Simulation summary

InAl3SbAs3 (P3m1), +1% biaxial strain in the (0001) plane
functional: PBEsol
CBM effective mass: 0.08 m₀

Ba2TiSnO6 (P4/mmm), +5.4% shear strain between [001] and [110]
functional: WC
CBM effective mass: 0.39 m₀

tetragonal Sb3Cl14Br (I4/m)
functional: r2SCAN+rVV10
CBM effective mass: 0.39 m₀

cubic krypton (Fm-3m)
functional: r2SCAN
CBM effective mass: 0.53 m₀
lab value: Kr (solid, Fm-3m): electron mass 0.5 m_e (from Wannier series of methyl iodide impurity, impurity absorption spectra)

orthorhombic Ba2CdP2 (Cmc21)
functional: r2SCAN
CBM effective mass: 0.23 m₀

monoclinic Sc2SSeTe (Pm)
functional: MVS
CBM effective mass: 0.46 m₀

rhombohedral Be2Zn2STe3 (R3m)
functional: GAM
CBM effective mass: 0.19 m₀

cubic neon (Fm-3m)
functional: rVV10
CBM effective mass: 0.77 m₀
lab value: Ne (solid, Fm-3m): electron mass 0.5 m_e (from Wannier series of methyl iodide impurity, impurity absorption spectra)

monoclinic SbAlO3 (Cm)
functional: r2SCAN
CBM effective mass: 0.42 m₀

rhombohedral Lu4Si3GeO14 (R-3m)
functional: PBEsol
CBM effective mass: 0.49 m₀

trigonal Hf2CN4 (P-3m1), +3% biaxial strain parallel to (0001), zero out-of-plane strain
functional: LDA
CBM effective mass: 1.04 m₀

monoclinic AlBNP (C2/m)
functional: r2SCAN+rVV10
CBM effective mass: 0.56 m₀

triclinic C8H9BrN2O3 (P-1)
functional: r2SCAN+D3(BJ)
remark: doubtful
CBM effective mass: 3.93 m₀

rhombohedral In2Ga2Al3P7 (R3m)
functional: WC
remark: doubtful
CBM effective mass: 0.14 m₀

orthorhombic germanium monosulfide, +1.8% shear, axes [100] and [010]
functional: LDA
remark: doubtful
CBM effective mass: 0.28 m₀

RuO4 (C2/c), +2% biaxial strain in the (001) plane
functional: rev-vdW-DF2
CBM effective mass: 2.43 m₀

triclinic Sc2Si4O11 (P-1), at 1.5 GPa
functional: r2SCAN+D3(BJ)
CBM effective mass: 1.58 m₀

monoclinic Ca2CPNIBr (Pm)
functional: PBEsol
CBM effective mass: 1.53 m₀

orthorhombic CH4N2Se (Pmc21), with the lattice vectors of CH4N2S
functional: HSE06+D3
remark: doubtful: a control may not isolate what it is meant to, or may not be quite as described
CBM effective mass: 1.32 m₀

trigonal ScLuAl2O6 (P-3m1)
functional: r2SCAN
remark: doubtful
CBM effective mass: 0.42 m₀

C6H11AuCl2S3 (P212121), -1% uniaxial strain along [001]
functional: BEEF-vdW
CBM effective mass: 2.59 m₀

orthorhombic lead(II,IV) oxide (Pbam), +1% biaxial strain parallel to (001), zero out-of-plane strain
functional: r2SCAN+rVV10
CBM effective mass: 0.54 m₀

rhombohedral KInBr3 (R-3)
functional: PBEsol
CBM effective mass: 0.41 m₀

C20H14MnO10 (P-1)
functional: HSE06
remark: doubtful
CBM effective mass: 3.76 m₀

orthorhombic AgH2OCl (Pmma)
functional: PBEsol
CBM effective mass: 0.36 m₀

2H-YCuO2, biaxially strained by -3% in the (0001) plane
functional: LDA
CBM effective mass: 0.65 m₀

orthorhombic hafnia (Pbcn), +0.75% [001] uniaxial strain
functional: PBEsol
CBM effective mass: 0.96 m₀

monoclinic CaAgAsS4 (C2)
functional: r2SCAN
CBM effective mass: 1.31 m₀

rhombohedral BaGa2Al2O7 (R32)
functional: PBEsol
CBM effective mass: 0.46 m₀

hexagonal RbKNaP (P63mc)
functional: vdW-DF2
remark: doubtful: the gap is so narrow that the bands may be inverted
CBM effective mass: 0.11 m₀

monoclinic Sn2Ta2O7 (C2/m), biaxially strained by +1% in the (001) plane
functional: PBEsol
CBM effective mass: 1.18 m₀

rhombohedral Ba3Te2O9 (R-3m)
functional: TASK
CBM effective mass: 0.36 m₀